First-principles data

When a free-standing 2D crystal of GeAsSe [#52] (layer count 3) is calculated with HSE06, the ionization potential is 6.1 eV.
When SnPbSi4C3Ge3 [Cm] is calculated with r²SCAN, the density of states within about 0.4 eV of the Fermi level is 0.215 states/eV per atom.